HSE06+SOC run on Rh2TeO6 (space group P42/mnm), holes finished: Seebeck coefficient S at T = 900 K and doping concentration 1e+18 cm⁻³ = 775 uV/K, Seebeck coefficient S at T = 900 K and doping concentration 1e+19 cm⁻³ = 629 uV/K, Seebeck coefficient S at T = 900 K and doping concentration 1e+20 cm⁻³ = 431 uV/K, Seebeck coefficient S at T = 900 K and doping concentration 1e+21 cm⁻³ = 234 uV/K
HSE06+SOC run on ordered Mg0.5Hg0.5SiP2 (space group I-4), free carriers (electrons) finished: Seebeck coefficient S at T = 900 K and doping concentration 1e+18 cm⁻³ = -616 uV/K, Seebeck coefficient S at T = 900 K and doping concentration 1e+19 cm⁻³ = -421 uV/K, Seebeck coefficient S at T = 900 K and doping concentration 1e+20 cm⁻³ = -245 uV/K, Seebeck coefficient S at T = 900 K and doping concentration 1e+21 cm⁻³ = -115 uV/K
r²SCAN+SOC run on TaO2 (space group Pbca), free carriers (electrons) (remark: The undoped crystal's own electrons and holes change the coefficient by 10 μV/K or more up to 10²⁰ per cm³ at 300 K, up to 10²⁰ at 600 K and up to 10²⁰ at 900 K, and the second set's often at heavier doping and lower temperature too. Those values hang on the overlap, and on giving electrons and holes the same relaxation time. r2SCAN can close a real gap. HSE06 gives these bands a gap of 0.45 eV) finished: Seebeck coefficient S at T = 900 K and doping concentration 1e+18 cm⁻³ = -50 uV/K, Seebeck coefficient S at T = 900 K and doping concentration 1e+19 cm⁻³ = -51 uV/K, Seebeck coefficient S at T = 900 K and doping concentration 1e+20 cm⁻³ = -61 uV/K, Seebeck coefficient S at T = 900 K and doping concentration 1e+21 cm⁻³ = -64 uV/K
r²SCAN+SOC run on 2H-WSe2, free carriers (electrons) (remark: The undoped crystal's own electrons and holes change the coefficient by 10 μV/K or more up to 10¹⁸ per cm³ at 900 K, and the second set's often at heavier doping and lower temperature too. Those values hang on the gap, and on giving electrons and holes the same relaxation time. r2SCAN usually makes a gap too narrow. HSE06 gives these bands a gap of 1.40 eV) finished: Seebeck coefficient S at T = 900 K and doping concentration 1e+18 cm⁻³ = -654 uV/K, Seebeck coefficient S at T = 900 K and doping concentration 1e+19 cm⁻³ = -521 uV/K, Seebeck coefficient S at T = 900 K and doping concentration 1e+20 cm⁻³ = -326 uV/K, Seebeck coefficient S at T = 900 K and doping concentration 1e+21 cm⁻³ = -149 uV/K
HSE06+SOC run on Li4P4O8N4H4·4H2O (space group P-1), free carriers (electrons) finished: Seebeck coefficient S at T = 900 K and doping concentration 1e+18 cm⁻³ = -569 uV/K, Seebeck coefficient S at T = 900 K and doping concentration 1e+19 cm⁻³ = -372 uV/K, Seebeck coefficient S at T = 900 K and doping concentration 1e+20 cm⁻³ = -184 uV/K
HSE06+SOC run on RbCuC2 (space group P42/mmc), holes finished: Seebeck coefficient S at T = 900 K and doping concentration 1e+18 cm⁻³ = 842 uV/K, Seebeck coefficient S at T = 900 K and doping concentration 1e+19 cm⁻³ = 644 uV/K, Seebeck coefficient S at T = 900 K and doping concentration 1e+20 cm⁻³ = 446 uV/K, Seebeck coefficient S at T = 900 K and doping concentration 1e+21 cm⁻³ = 246 uV/K
HSE06+SOC run on Ag3PO4 (space group P-43n), electrons finished: Seebeck coefficient S at T = 900 K and doping concentration 1e+18 cm⁻³ = -526 uV/K, Seebeck coefficient S at T = 900 K and doping concentration 1e+19 cm⁻³ = -329 uV/K, Seebeck coefficient S at T = 900 K and doping concentration 1e+20 cm⁻³ = -149 uV/K
r²SCAN+SOC run on In2Sn2O7 (space group Fd-3m), free carriers (electrons) finished: Seebeck coefficient S at T = 900 K and doping concentration 1e+18 cm⁻³ = -422 uV/K, Seebeck coefficient S at T = 900 K and doping concentration 1e+19 cm⁻³ = -233 uV/K, Seebeck coefficient S at T = 900 K and doping concentration 1e+20 cm⁻³ = -84 uV/K
r²SCAN+SOC run on Ca2HfSnO6 (space group P21/c), free carriers (electrons) finished: Seebeck coefficient S at T = 900 K and doping concentration 1e+18 cm⁻³ = -687 uV/K, Seebeck coefficient S at T = 900 K and doping concentration 1e+19 cm⁻³ = -489 uV/K, Seebeck coefficient S at T = 900 K and doping concentration 1e+20 cm⁻³ = -296 uV/K, Seebeck coefficient S at T = 900 K and doping concentration 1e+21 cm⁻³ = -129 uV/K
r²SCAN+SOC run on ordered Sr0.5Ca1.5Ge (space group Pmc21), free carriers (electrons) (remark: The undoped crystal's own electrons and holes change the coefficient by 10 μV/K or more up to 10¹⁸ per cm³ at 900 K, and the second set's often at heavier doping and lower temperature too. Those values hang on the gap, and on giving electrons and holes the same relaxation time. r2SCAN usually makes a gap too narrow. HSE06 gives these bands a gap of 0.81 eV) finished: Seebeck coefficient S at T = 900 K and doping concentration 1e+18 cm⁻³ = -346 uV/K, Seebeck coefficient S at T = 900 K and doping concentration 1e+19 cm⁻³ = -361 uV/K, Seebeck coefficient S at T = 900 K and doping concentration 1e+20 cm⁻³ = -205 uV/K, Seebeck coefficient S at T = 900 K and doping concentration 1e+21 cm⁻³ = -110 uV/K
r²SCAN+SOC run on MgPdF6 (space group R-3), hole transport (remark: The holes are so heavy that they may hop rather than move in bands, which the calculation assumes) finished: Seebeck coefficient S at T = 900 K and doping concentration 1e+18 cm⁻³ = 872 uV/K, Seebeck coefficient S at T = 900 K and doping concentration 1e+19 cm⁻³ = 674 uV/K, Seebeck coefficient S at T = 900 K and doping concentration 1e+20 cm⁻³ = 476 uV/K, Seebeck coefficient S at T = 900 K and doping concentration 1e+21 cm⁻³ = 277 uV/K
HSE06+SOC run on TiSnS3 (space group Pnma), hole transport finished: Seebeck coefficient S at T = 900 K and doping concentration 1e+18 cm⁻³ = 262 uV/K, Seebeck coefficient S at T = 900 K and doping concentration 1e+19 cm⁻³ = 400 uV/K, Seebeck coefficient S at T = 900 K and doping concentration 1e+20 cm⁻³ = 224 uV/K, Seebeck coefficient S at T = 900 K and doping concentration 1e+21 cm⁻³ = 65 uV/K